Computed values

We ran transition-state theory on HSE06-D3(BJ)//r²SCAN+rVV10 on the etch step (*O)3SiF + HF(g) + HF(g) → (*O)2SiF2 + *OH + HF(g) (HF breaking the Si-O back bond, with a second HF as the proton's relay) on amorphous SiO$_{2}$ surface with 1.4 free OH/nm² (at the Si atom initially bonded to one F (1.58 Å) and three O (1.63, 1.63, 1.65 Å), 1.65 Å bond cleaved, 1.45 nm² surface cell) (remark: r2SCAN+rVV10 missed its lab check on barriers; a lower adsorbed state, with the proton already passed, may exist; a lower path may exist; one patch of a glass that a learned potential made; one site of one small amorphous model; other bonds change too; the surface is metastable, as it has a lower form) and found that its log₁₀ of the surface reaction rate constant k (s⁻¹) from the adsorbed state at 25 °C is -4.7, its log₁₀ of the surface reaction rate constant k (s⁻¹) from the adsorbed state at 250 °C is 2.6 and its log₁₀ of the surface reaction rate constant k (s⁻¹) from the adsorbed state at 600 °C is 6.5.
When the reaction H* + H* → H2(g) (recombinative desorption) at the two atoms of the upper terrace's last dimer (Si-H and Si-H) on otherwise clean Si(001)-(2×1) with rebonded SB step edges (A = 4.73 nm² per surface cell) is calculated with transition-state theory on r²SCAN+rVV10 (remark: this method missed its lab check on barriers; the steps were kept buckled, though a level form with spins is lower in some methods), the decadic logarithm of the kinetic constant for passing over the barrier, k in s⁻¹, at 400 °C is -4.2, the decadic logarithm of the kinetic constant for passing over the barrier, k in s⁻¹, at 600 °C is -0.1, the decadic logarithm of the kinetic constant for passing over the barrier, k in s⁻¹, at 800 °C is 2.5 and the decadic logarithm of the kinetic constant for passing over the barrier, k in s⁻¹, at 1000 °C is 4.2.
When the reaction SiH2* → SiH* + H* (decomposition of an adsorbed fragment; the group's H moves to a surface Si atom that is two bonds from its site) bridging the two atoms of one dimer (Si and Si) on otherwise clean Si(001)-2×1, with one Ge atom in the nearest like top site that isn't bonded to the site (2.36 nm² cell) is calculated with transition-state theory on rev-vdW-DF2//r²SCAN+rVV10 (remark: r2SCAN+rVV10 missed its lab check on barriers; the path was followed in a higher electronic state), the decadic logarithm of the kinetic constant for passing over the barrier, k in s⁻¹, at 400 °C is 6.0, the decadic logarithm of the kinetic constant for passing over the barrier, k in s⁻¹, at 600 °C is 7.6, the decadic logarithm of the kinetic constant for passing over the barrier, k in s⁻¹, at 800 °C is 8.6 and the decadic logarithm of the kinetic constant for passing over the barrier, k in s⁻¹, at 1000 °C is 9.3.